formula	symmetry	case	theory	remark	E_f [eV]
trigonal intermetallic NiCu2	P-3m1	neutral B in an interstitial position, copper-rich, 27 atoms/cell	PET-OMat-S (machine-learned potential)	-	0.58
orthorhombic intermetallic Fe4PdNi5	Pmmm	neutral Fe-site vacancy (next to 3 Fe, 8 Ni and 1 Pd), relative to the pure elements, supercell of 40 atoms	PBEsol	-	1.97
monoclinic AlB3P3As	Pm	neutral B-site vacancy (next to 4 P), relative to the pure elements, supercell of 32 atoms	N12	doubtful: it includes the strain energy of another functional's geometry	2.56
monoclinic yttrium scandium aluminum nitride (YSc4AlN6)	Pm	neutral Y-on-Sc antisite defect (site 1 of 4), relative to the pure elements, supercell of 24 atoms	PBEsol	-	1.30
triclinic BaBS3	P1	neutral B-site vacancy (site 2 of 2), relative to the pure elements, supercell of 30 atoms	LDA	doubtful: it includes the strain energy of another functional's geometry	2.83
Mg3RhAl3Si2	P31m	neutral Si vacancy, 54-atom cell, from the pure elements	r2SCAN	doubtful	0.77
WZn6	Fm-3m	neutral W vacancy, 28-atom cell, Zn-rich	SCAN+rVV10	doubtful: it includes the strain energy of another functional's geometry	2.84
Mo3InS3	P63/m	neutral In interstitial, 28-atom cell, from the pure elements	r2SCAN	-	0.88
zinc-blende SnC	F-43m	neutral Sn-site vacancy, carbon-rich, 32 atoms/cell	PBEsol	doubtful	8.10
tetragonal intermetallic Hf5Co4Pd	P4/mmm	neutral Pd-on-Hf antisite defect (site 1 of 3), relative to the pure elements, supercell of 40 atoms	r²SCAN+rVV10	doubtful: it includes the strain energy of another functional's geometry	1.29
hexagonal intermetallic HfZr2	P6/mmm	neutral Hf interstitial, zirconium-rich, 36 atoms/cell	PBEsol	-	4.47
orthorhombic intermetallic Ni3Cu3Sn2	Pmmm	neutral Sn-on-Ni antisite defect (next to 4 Cu, 4 Ni and 4 Sn), relative to the pure elements, supercell of 32 atoms	PET-OMat-S (machine-learned potential)	-	1.49
Ta3W3B4	C2	neutral B vacancy (site 2 of 3), 30-atom cell, from the pure elements	HSE06	doubtful: it includes the strain energy of another functional's geometry	2.31
monoclinic cesium rubidium fluoride (CsRb4F5)	C2/m	neutral F-site vacancy (next to 1 Cs and 5 Rb), relative to the pure elements, supercell of 30 atoms	r²SCAN+D3(BJ)	-	6.46
triclinic Pb8S4Se3Te	P-1	neutral Se-site vacancy (site 2 of 2), relative to the pure elements, supercell of 32 atoms	LDA	doubtful: it includes the strain energy of another functional's geometry	2.63
monoclinic zirconium tantalum antimonide (Zr5TaSb2)	C2/c	neutral Ta-on-Zr antisite defect (6-fold site), relative to the pure elements, supercell of 32 atoms	PET-OMAD-S (machine-learned potential)	-	0.91